Computed values

ωB97M-V//ωB97X-D3(BJ) predicts that the gas-phase dissociative ionization e⁻ + LiMe → Li⁺ + CH3 + 2 e⁻ (remark: not checked against measurements) has a minimum energy thermochemically required for the reaction at 0 K of 7.48 eV.

ωB97M-V//ωB97X-D3(BJ) predicts that the gas-phase dissociative electron attachment e⁻ + nPr → C3H6 + H⁻ (parent molecule: propyl radical) (remark: not checked against measurements) has a minimum energy thermochemically required for the reaction at 0 K of 0.63 eV.

B2GP-PLYP-D3(BJ)//ωB97X-D3(BJ) gives the gas-phase dissociative ionization e⁻ + IrCp(C2Me2)(CO) → IrCp(C2Me2)⁺ + CO + 2 e⁻ (C2Me2: 2-butyne) (remark: not checked against measurements) a minimum energy thermochemically required for the reaction at 0 K of 8.43 eV.

r2SCAN-D4//ωB97X-D3(BJ) predicts that the gas-phase reaction e + CrO(OH) → Cr(OH) + O⁺ + 2e (remark: not checked against measurements) has a minimum energy thermochemically required for the reaction at 0 K of 19.31 eV.

ωB97M-V//ωB97X-D3(BJ) gives the gas-phase dissociative electron attachment e⁻ + AlMe3(PH3) → AlMe3⁻ + PH3 (remark: not checked against measurements) a minimum energy thermochemically required for the reaction at 0 K of 0.56 eV.

ωB97M-V//ωB97X-D3(BJ) predicts that the gas-phase dissociative ionization e⁻ + GeF2I2 → GeFI2⁺ + F + 2 e⁻ (remark: not checked against measurements) has a minimum energy thermochemically required for the reaction at 0 K of 13.03 eV.

r2SCAN-D4//ωB97X-D3(BJ) gives the gas-phase ion-pair formation e⁻ + SiCl2(NCMe) → SiCl2⁻ + MeCN⁺ + e⁻ (NCMe: acetonitrile) (remark: not checked against measurements) a minimum energy thermochemically required for the reaction at 0 K of 10.84 eV.

B2GP-PLYP-D3(BJ)//ωB97X-D3(BJ) gives electron-impact cracking of IrCl(CO) gas to Ir(CO)⁺ + Cl + 2e⁻ (remark: not checked against measurements) a minimum energy thermochemically required for the reaction at 0 K of 12.02 eV.

B2GP-PLYP-D3(BJ)//ωB97X-D3(BJ) gives the gas-phase reaction e + HCS → CH + S⁺ + 2e (remark: not checked against measurements) a minimum energy thermochemically required for the reaction at 0 K of 16.24 eV.

r2SCAN-D4//ωB97X-D3(BJ) gives the gas-phase dissociative electron attachment e⁻ + Sn(dmamp) → Sn⁻ + dmamp (dmamp: 1-dimethylamino-2-methyl-2-propoxo) (remark: not checked against measurements) a minimum energy thermochemically required for the reaction at 0 K of 2.15 eV.

r2SCAN-D4//ωB97X-D3(BJ) predicts that the gas-phase dissociative electron attachment e⁻ + SbH2Cl → SbHCl⁻ + H (remark: not checked against measurements) has a minimum energy thermochemically required for the reaction at 0 K of 1.08 eV.

B2GP-PLYP-D3(BJ)//ωB97X-D3(BJ) predicts that the gas-phase dissociative ionization e⁻ + PH2(SiMe3) → PH2⁺ + SiMe3 + 2 e⁻ (remark: not checked against measurements) has a minimum energy thermochemically required for the reaction at 0 K of 12.96 eV.